Calculated properties

With Boltzmann equation in the hybrid HSE06, we obtain for GeSi7 [P-43m] (temperature: 300) a mean lattice thermal conductivity at 300 K by the Boltzmann equation in HSE06 of 70.88 W/(m K), a lattice thermal conductivity in its worst direction at 300 K by the Boltzmann equation in HSE06 of 70.88 W/(m K), a ratio of the best direction's lattice thermal conductivity to the worst's at 300 K by the Boltzmann equation in HSE06 of 1.00, a mean width of the phonons, as a share of their frequency, at 300 K by the Boltzmann equation in HSE06 of 0.30 % and a share of the lattice thermal conductivity that is tunnelling between modes at 300 K by the Boltzmann equation in HSE06 of 0.34 %.